Simulation summary

We ran MACE-MPA-0 (machine-learned potential) on face-centered cubic Tc and found that its longitudinal wave speed c<sub>L</sub> in a polycrystal is 5.847 km s⁻¹, its transverse acoustic velocity v<sub>T</sub> in polycrystalline form is 2.704 km s⁻¹ and its Debye temperature derived from elastic moduli is 370.3 K. When Tc (A3, P63/mmc) is measured, the Debye temperature is 411 K. When Tc (hcp, P63/mmc) is measured, the longitudinal speed of sound is 6220 m/s (polycrystal, 298 K) and the transverse speed of sound is 3.27 km/s (polycrystal, 298 K).
We ran DFT-PBEsol on Mg4TeO7 (F-43m) and found that its cell volume per atom is 13.2 A^3/atom.
When Sb (Fm-3m) is calculated with PBEsol+SOC, the near-Fermi-level density of states (DOS, window half-width ≈ 0.2 eV) is 0.684 states/eV per atom and the avg. Fermi velocity v<sub>F</sub> is 13.65 10⁵ m/s.
We ran PBE+D3(BJ) on AuGaO<sub>2</sub> (P4mm) (remark: doubtful) and found that its near-Fermi-level density of states (DOS, window half-width ≈ 0.2 eV) is 0.330 states/eV per atom.